{"compound": "BN", "system": "knocked-on boron atom, hexagonal BN structure, atom with 3 N neighbours, 192 atoms at 0 K, lattice from r2SCAN+rVV10, recoil direction [0.82 0.18 -1 0.92] (69° from a bond), passing 0.7 Å from the B atom 4.3 Å along the path, one run with a 35.7 eV recoil", "method": "HSE06 on r2SCAN geometries", "remark": "not checked against measurements", "trajectory's peak potential energy above that of the defect-free crystal [eV]": 29.08}
{"compound": "indium gallium zinc oxide InGaZnO4", "system": "knocked-on oxygen atom, layered Ga/Zn-ordered structure (b < a < c), PKA bonded to 1 Ga and 3 In, 182-atom supercell at 0 K, recoil along [-0.05 1 0.05], 39° from aiming at a bonded neighbour, passing 0.5 Å from the O atom 3.3 Å ahead, one trajectory after a 15.7 eV recoil", "method": "r2SCAN molecular dynamics", "remark": "may be off, as a trajectory didn't conserve energy well; may depend on the k-points and the cell's size", "excess potential energy over the defect-free crystal at t = 314.46 fs [eV]": 9.37}